1. WMoO6 (tungsten molybdenum oxide) [P4mm]: WC volume per atom 14 Å3/atom
2. SnGe5N8 [R-3m], (11-20)-plane biaxial strain: -1.6%: r²SCAN lattice strain Δd/d0 of the (11-20) planes 0.798 %